Calculated properties

| Compound | Symmetry | Method | Remark | Enthalpy of mixing ΔH_mix from the F-43m end members GaN and FeN [meV/atom] |
|---|---|---|---|---|
| FeGa3N4 | P-43m | HSE06 | not the ground state; doubtful: it includes the strain energy of another functional's geometry | -117.7 |